MACE-MPA-0 (machine-learned potential) gives PdNi(11-20) surface (R-3m) (6.7 Å thick film) an E_surf of 1.69 J m-2.